* BaSr5S2Se4 (space group Cm): MACE-MPA-0+D3(BJ) (machine-learned potential) transverse sound velocity v_t of the polycrystalline aggregate 2.613 km s⁻¹, θ_D from elastic constants 277.4 K